Simulation summary

HSE06 ΔSCF on r²SCAN+rVV10 geometries run on bare monoclinic-phase HfO2 (-111) substrate, surface Hf atom (bonded to 6 O, and to N of the adsorbate; 0.9 Å below the adsorbate-free surface's top heavy atom; one of 2 alike) beside intact adsorbed Sn(NMe2)4, coverage 0.76 × 10¹⁴ cm⁻² (remark: its lab check passed, but had no case like this; less sure for a transition metal in a compound) finished: Hf 4f7/2 relative binding energy (substrate line set to zero) = -0.20 eV